First-principles data

| formula | space group | method | shear modulus [GPa] | Young's modulus [GPa] |
|---|---|---|---|---|
| CuCoHf₂Ge₂ | Pmc2₁, #26 | DFT (r2SCAN) | 86 | 217 |
| AuAgTeSe₃ | P2₁/m, #11 | r2SCAN+rVV10 | 17 | 43 |